DFT results

## SmBi3 (P63/mmc)
r2SCAN+rVV10 results
remark: 4f moments left out
total magnetic moment per atom: 0.0 μB per atom